Q: What does r2SCAN give for cubic Ag3Pt (Pm-3m, No. 221) (-1% [001] uniaxial strain) (remark: without LO-TO splitting)?
A: The highest Γ-point phonon frequency is 179 cm^-1.

Task: estimate the PBEsol result for tetragonal Al3AsSb2 (I-4m2, No. 119) (+1.5% [001] uniaxial strain) (remark: without LO-TO splitting).
Answer: highest Γ-point phonon frequency 349 cm^-1

Task: estimate the PBEsol result for rhombohedral F6PbPd (R-3, No. 148) ((0001) biaxial strain, ε∥ = +2%, ε⊥ = 0) (remark: without LO-TO splitting).
Answer: highest Γ-point phonon frequency 539 cm^-1

Task: estimate the PET-OMAD-S (machine-learned potential) result for tetragonal AlMg4Pd (I422, No. 97) (remark: without LO-TO splitting).
Answer: highest Γ-point phonon frequency 330 cm^-1